Compound, Space group, Method, Inverse screening radius [Å⁻¹]
tetragonal BaTl2F4, I4/mmm, a fit to the RPA's screening (on r2SCAN's bands), 1.25
CdI2-type magnesium iodide, -, a fit to the RPA's screening (on r2SCAN's bands), 1.18